crystal, symmetry, method, remark, formation energy per atom [eV per atom]
Mg₂ScZrAu₂Ag₂, P4̄m2, HSE06, doubtful: it includes the strain energy of another functional's geometry, -0.5